orthorhombic Mo2 S8 V1 Zr1 (Pmm2), Te dopant on a S site (next to 2 Mo and 1 V), 1/16 substitution
functional: r²SCAN+D3(BJ)
lattice constant a: 3.275 Å
lattice constant b: 12.31 Å
lattice constant c: 5.740 Å
mean distance from the doped site to its 3 nearest neighbours: 2.710 Å
change in volume per atom: 3.028 %

rhombohedral Hf1 N2 Sc1(11-20) slab (R-3m), d$_{slab}$ = 4.8 Å
functional: PBEsol
work function: 2.95 eV

hexagonal Mo2 Ni1 Ru3(11-20) slab (P-6m2), d$_{slab}$ = 8.2 Å
functional: HSE06
remark: doubtful: it includes the strain energy of another functional's geometry
surface energy: 2.58 J/m²

tetragonal Al1 Ga3 La1(100) slab (I4mm), d$_{slab}$ = 4.5 Å
functional: LDA
remark: doubtful: it includes the strain energy of another functional's geometry
surface energy: 0.98 J/m²

tetragonal Ag2 Ga1 S4 Sr1(100) slab (I-42m), d$_{slab}$ = 13.5 Å
functional: PBEsol
remark: doubtful: the cells may differ in a second way, such as a distortion that only some of them made, so their differences needn't come from the stated change
surface energy: 0.45 J/m²

Zr2TiRh3 (Immm), (001) surface, 21.9 Å film
functional: r2SCAN
calculated band gap: 0.00 eV

monoclinic Fe1 Ir3 Ru1 (C2/m)
functional: TM
net magnetic moment: 0.47 μB per atom

orthorhombic Ba1 La2 Mg1 O5 (Immm)
functional: CAM-B3LYP
calculated band gap: 7.25 eV